XeF2(ads) on a-SiO2, OH site density 4.1 /nm² (coverage 0.69 per nm², reacted: split into XeF (on O) and F (on Si), 1 Xe-F bond opened) was studied in rev-vdW-DF2//r2SCAN+rVV10 (remark: the same calculation in r2SCAN+rVV10 missed its lab check; one small patch, and a learned potential made the glass; the surface is metastable, as it has a lower form; other products may be lower), where its adsorption energy with surface reaction, referenced to the gas-phase molecule (exothermic negative) equals -1.00 eV.
Within rev-vdW-DF2//r2SCAN+rVV10, 3-hexyne adsorbed on Si(100)-(2×1), with one H on each dimer atom (coverage 0.85 per nm², reacted: 2 of its C on 1 Si, inserted into a surface bond, and in the surface 1 Si-Si bond opened) (remark: not checked against measurements; other products may be lower) is found to have an adsorption energy with surface reaction, referenced to the gas-phase molecule (exothermic negative) of -1.82 eV.